Computed values

At the r2SCAN+U level, NaTlRhMo2O3(PO4)3 (space group P1) shows a ρ_calc of 4.76 g/cm3 and an energy relative to the most stable decomposition products of 63 meV per atom.